{"compound": "C2CrMo3N2", "space_group": "P-6m2, #187", "method": "RPA@r2SCAN", "formation energy per atom [eV atom⁻¹]": -0.25}
{"compound": "joséite-B (Bi4STe2)", "method": "HSE06+D3(BJ)", "formation energy per atom [eV atom⁻¹]": -0.25}
{"compound": "AgCoCuNi", "space_group": "Pmm2, #25", "method": "DFT-LDA", "formation energy per atom [eV atom⁻¹]": 0.29}
{"compound": "V6MnRu", "space_group": "P4/mmm", "method": "DFT (PBEsol)", "formation energy per atom [eV atom⁻¹]": -0.24}
{"compound": "GaIn3SSe3", "space_group": "R3m, #160", "method": "vdW-DF2", "remark": "doubtful: it includes the strain energy of another functional's geometry", "formation energy per atom [eV atom⁻¹]": -0.47}
{"compound": "Au2NiSn", "space_group": "P4/mmm", "method": "DFT-LDA", "formation energy per atom [eV atom⁻¹]": 0.07}
{"compound": "Bi2CaO8Sn", "space_group": "Imm2, #44", "method": "mBEEF", "remark": "doubtful: it includes the strain energy of another functional's geometry", "formation energy per atom [eV atom⁻¹]": -1.52}
{"compound": "LuMn2Sn2", "space_group": "I4/mmm, #139", "method": "vdW-DF2", "remark": "not the ground state; doubtful: it includes the strain energy of another functional's geometry", "formation energy per atom [eV atom⁻¹]": 0.15}